DFT results

Crystal, Symmetry, System, Method, Remark, Result
Al3Mg2O8Sc, "R-3m, no. 166", -, rigid-ion Morse (force field), -, shear modulus (Hill average) 78.77 GPa; Young's modulus (Hill average) 208.3 GPa; elastic constant C11 307.3 GPa; elastic constant C12 141.5 GPa; elastic constant C13 122.0 GPa; elastic constant C33 373.8 GPa
Hf4O7S, "P1, no. 1", +1% [010] uniaxial strain, LDA, doubtful, mean electron effective mass 1.63 electron masses